First-principles data

When the etch step (*O)SiF3 + H(g) → *O• + SiHF3(g) (H• breaking the last Si-O back bond, from the Si side; once the site has reacted with 2 HF) on F-covered amorphous SiO2 (4.1 F atoms/nm²) (at a site where one Si atom starts bonded to F at 1.56, F at 1.57, F at 1.57, O at 1.60 Å, 1.45 nm² cell) is calculated with r2SCAN+rVV10 (remark: one patch of a glass that a learned potential made; one site of one small amorphous model; the surface is metastable, as it has a lower form), the zero-point energy correction to the pre-reaction adsorption energy is 0.03 eV.
We ran r2SCAN+rVV10 on the reaction N-Al(NH2)(OiPr)* + NH3 → N-Al(NH2)2* + iPrOH (co-reactant's ligand exchange; following N-H* + AlMe2(OiPr) → N-AlMe(OiPr)* + CH4 and then N-AlMe(OiPr)* + NH3 → N-Al(NH2)(OiPr)* + CH4; the grafted Al is bonded to one N and two NH2 of the surface) on β-Si3N4(0001) functionalized with 6.0 NH2 and 6.0 NH per square nanometer (1.50 nm² cell) (remark: includes a rearrangement of the surface; other bonds change too) and found that its ZPE correction to E_ads (before reaction) is 0.08 eV.
We ran r2SCAN+rVV10 on the reaction C3H8(g) → CH(CH3)2* + H* (dissociative adsorption) at the two atoms of one dimer (bare Si and bare Si) on otherwise H-terminated 3C-SiC(001)-(2×1) surface (1.52 nm² cell) and found that its ΔZPE_ads before reaction is 0.00 eV and its ΔE_ZPE of the product state, referenced to the separated reactants is 0.02 eV.
We ran r2SCAN+rVV10 on the ligand transfer F* + Ga(NMe2)3 → NMe2* + GaF(NMe2)2, which hands NMe2 to a top Al atom (originally bonded to 3 O and 3 F) on fluorinated α-Al2O3(0001), with 15.3 F per nm² (1.37 nm² cell) and found that its zero-point energy correction to the pre-reaction adsorption energy is 0 eV.
When the reaction Al(CH3)3(g) + NH2* → NH(Al(CH3)2)* + CH4(g) (exchange with a surface group; the two bonds swap partners) at a surface Al atom on H-terminated AlN(0001) apart from the reaction site (H on three top atoms in four, a neighbouring Al bears H, 1.00 nm² cell) is calculated with r2SCAN+rVV10 (remark: the surface rearranged as it relaxed), the ΔZPE_ads before reaction is 0.10 eV.
When the etch step *HfF2 + HF(g) → *HfF2-F + H (on 1 O), where F is shared with Hf (HF splitting its H-F bond; once the site has reacted with 2 HF) on uncovered monoclinic HfO2 (001) (1.06 nm² cell) is calculated with r2SCAN+rVV10 (remark: the surface is metastable, as it has a lower form), the zero-point energy correction to the pre-reaction adsorption energy is 0.06 eV.
When the etch step (*Ge)2(*GeBr)GeBr + Br2(g) → (*Ge)(*GeBr)GeBr2 + *GeBr (Br2 breaking the Ge-Ge back bond) on Ge(100)-(2×1), with one Br on each dimer atom (1.28 nm² cell) is calculated with r2SCAN+rVV10, the ZPE correction to E_ads (before reaction) is 0 eV and the vibrational zero-point correction to the product energy with respect to the infinitely separated reactants is 0.02 eV.
We ran r2SCAN+rVV10 on the reaction SiH(NMe2)3 → SiH(NMe2)2* + NMe2* (dissociative adsorption) on clean (-111) face of m-ZrO2 (1.33 nm² cell) and found that its ZPE correction to E_ads (before reaction) is -0.01 eV and its zero-point correction to the energy of reaction, from isolated reactants to the product is 0.01 eV.